Simulation summary

1T-HfSe2 (P-3m1, trigonal), isolated sheet, 3-layer stack / r2SCAN+rVV10 / conduction band minimum below the vacuum level 5.09 eV
Pd3P2S8 (P-3m1, trigonal), isolated sheet, 1 ML / PBE+D3(BJ) / valence band maximum below the vacuum level 6.39 eV
La2Ni2Ga3Al(100) surface (Cmmm, orthorhombic), film thickness 6.4 Å / DFT (r2SCAN) / E_vac − EF 3.71 eV
Y2Sc3Al2InN8 (Pmm2) / DFT (PBEsol) (remark: doubtful: it includes the strain energy of another functional's geometry) / formation energy referenced to the Pmm2 phases of Y2Sc3In3N8 and Y2Sc3Al3N8 12.57 meV per atom
NbP(11-20) surface (P-6m2, hexagonal), film thickness 10.0 Å / DFT (LDA) / E_vac − EF 4.31 eV
Sn2SSe (R-3m), (11-20) surface, 8.3 Å film / optB86b-vdW / conduction band minimum below the vacuum level 3.91 eV
Mg10ZnCdO12 (P-1, triclinic) / SevenNet-0+D3(BJ) (machine-learned potential) / formation energy -2.57 eV atom⁻¹
Mo3WS4Se4 (R3m) / PBE+D3(BJ) / formation energy -0.83 eV atom⁻¹
Pb2Sn4S3Se3 (Pm, monoclinic) / DFT (PBE) / a 7.363 angstrom / b-axis lattice constant 4.246 angstrom / lattice constant c 10.51 angstrom / β angle of the conventional unit cell 90.09 °
InAlO3 (Cm, monoclinic), neutral V_In center (4-fold site), supercell of 30 atoms / DFT (PBEsol) / total magnetic moment per cell 2.998 μ_B / largest atomic spin magnetic moment 0.637 μ_B
Ta3S2 (Aem2, orthorhombic), W_Ta center (site 4 of 4), 1 of 24 replaced / DFT (PBE) / ΔE_sub 1.22 eV
TiO2 (P6_3/mmc, hexagonal) / DFT (PBEsol) / ε∞ (isotropic average) 3.209 [experiment: TiO2 (rutile, P42/mnm): electronic permittivity 7.33 (low temperature)]